Computed values

Sc3H2S2 in R-3m (spin-orbit: if heavy) was studied in isotropic Eliashberg theory in r²SCAN, where its superconducting temperature by isotropic Eliashberg theory in r2SCAN, with any correction for spin-orbit coupling equals 0.7 K.

Within r²SCAN with the gap of HSE06, with independent particles, Li₄Sr₃Ge₂N₆ in C2/m is found to have a film's extinction coefficient k at 193 nm of 1.16 and a film's refractive index n at 193 nm of 2.31.